Simulation summary

## Ni-Co-Cu-Bi compound Ni$_5$CoCu$_4$Bi$_2$ (space group Cm, no. 8)
r2SCAN results
remark: doubtful: it relaxed to a cell whose proportions differ from the given one's by over 8%
DOS within ~0.4 eV of E$_F$: 0.658 states/eV per atom
spin polarisation of the electronic states near the Fermi level: -31.61 %
maximum atom-resolved spin moment: 2.102 μB

## GeSb4Se7 (space group P-3m1), at 4 GPa
LDA results
computed E$_g$: 0.00 eV

## Ga2B3N5 (space group Cm), +0.75% biaxial strain in the (010) plane
PBEsol results
strain energy: 1.799 meV atom⁻¹
average of the two in-plane principal stresses (tension taken as positive): 5.160 GPa

## Cu-In-Ga compound Cu$_2$InGa$_4$ (space group C2/m, no. 12), -3% biaxial strain in the (100) plane
PET-OMAD-S (machine-learned potential) results
strain energy: 7.602 meV atom⁻¹
average of the two in-plane principal stresses (tension taken as positive): -2.356 GPa